Computed values

formula	case	functional	remark	avg. bond length (stretching bonds) [Å]	Cartesian interatomic force constant along the bond [eV/Å²]	assigned motion's contribution to the vibrational band [%]
(101) surface of α-cristobalite SiO2 with 4.9 Q³ silanols/nm²	band of the symmetric N-C stretch of CH3 bonded to N (3 modes per cell) at the reacting site after the step Hf-O-H* + Hf(NMe2)4 → Hf-O-Hf(NMe2)3* + HNMe2 (earlier: HfCl4 binds at O-H and loses Cl as HCl, then H2O replaces the grafted group's Cl with OH, releasing HCl (three times)), A_cell = 1.6 nm²	r2SCAN+rVV10	the product may have lower forms	1.454	19.8	77